We ran r2SCAN on a B_{Mg}-V_{O} pair in MgO (minimum-energy configuration at every charge state) (remark: not checked against measurements) and found that its transition level above valence band (+3/+2) is 1.95 eV, its pressure coefficient of the transition level's height above the valence band (+3/+2) is -28 meV/GPa and its pressure coefficient of the transition level's depth below the conduction band (+3/+2) is 89 meV/GPa.

When intralayer interstitial Cr in free-standing monolayer MoS2 (2H phase) is calculated with r2SCAN+rVV10 (remark: the same atoms are lower as another defect; such values missed their lab check), the transition level above valence band (+1/0) is 0.26 eV, the transition level below conduction band (+1/0) is 1.50 eV, the transition level relative to the vacuum level (+1/0) is -5.90 eV, the transition level above valence band (0/-1) is 1.65 eV, the transition level below conduction band (0/-1) is 0.12 eV and the transition level relative to the vacuum level (0/-1) is -4.51 eV.

When In-for-W substitution in a freestanding 2H-phase WS2 monolayer is calculated with rev-vdW-DF2 (remark: such values missed their lab check), the transition level above valence band (-1/-2) is 1.99 eV, the transition level below conduction band (-1/-2) is -0.12 eV and the transition level relative to the vacuum level (-1/-2) is -3.94 eV.

When As_{Al} in α-Al2O3 is calculated with HSE06 (remark: the host's gap may be too narrow), the transition level above valence band (+2/0) is 3.69 eV, the transition level below conduction band (+2/0) is 4.42 eV, the transition level above valence band (0/-1) is 6.05 eV, the transition level below conduction band (0/-1) is 2.06 eV, the transition level above valence band (-1/-2) is 6.41 eV and the transition level below conduction band (-1/-2) is 1.70 eV.

We ran DD-r2SCAN on W_{Al} in AlN (minimum-energy configuration at every charge state) (remark: not checked against measurements) and found that its transition level above valence band (+3/+2) is 1.99 eV, its pressure coefficient of the transition level's height above the valence band (+3/+2) is -9 meV/GPa and its pressure coefficient of the transition level's depth below the conduction band (+3/+2) is 53 meV/GPa.

We ran r2SCAN+rVV10 on monolayer puckered SnSe (free-standing) containing C_Se (remark: depends on the cell's size; one charge is never the lowest in HSE06 (negative U); such values missed their lab check) and found that its transition level above valence band (+1/0) is -0.15 eV, its transition level below conduction band (+1/0) is 1.53 eV and its transition level relative to the vacuum level (+1/0) is -4.80 eV.

We ran dielectric-dependent range-separated hybrid r2SCAN on an adsorbed fluorine atom on a freestanding β-Sb monolayer (remark: such values missed their lab check) and found that its transition level above valence band (+1/0) is 0.60 eV, its transition level below conduction band (+1/0) is 1.93 eV, its transition level relative to the vacuum level (+1/0) is -5.03 eV, its transition level above valence band (0/-1) is 1.26 eV, its transition level below conduction band (0/-1) is 1.27 eV and its transition level relative to the vacuum level (0/-1) is -4.37 eV.

We ran HSE06 on Zn_{As} in alpha-As2Te3 (4i site, CN = 6 (Te), mean d = 2.88 Å) (remark: spin-orbit coupling matters here, and is left out; a charge may not be stable; this method missed its lab check) and found that its transition level above valence band (+1/-1) is 0.07 eV and its transition level below conduction band (+1/-1) is 0.69 eV.